At the LDA level, rhombohedral SnIn2Se2Te2 in R3m (remark: doubtful: it includes the strain energy of another functional's geometry) shows a ΔHf of -0.32 eV/atom.